Calculated properties

compound; space group; case; functional; result; measured
Ba7V4O17; R-3m; -; r2SCAN meta-GGA; "theoretical density 4.69 g/cm³; signed distance to the hull of all other phases (positive above) 85 meV/atom; cohesive energy 5.93 eV per atom"; -
nickel disulphide; Pbca; spin polarisation off; r2SCAN+rVV10; "theoretical density 4.22 g/cm³; cohesive energy 4.05 eV per atom; D(EF) 0.112 per eV per atom"; NiS2 (Pa-3): density = 4.435 g/cm³ (300 K)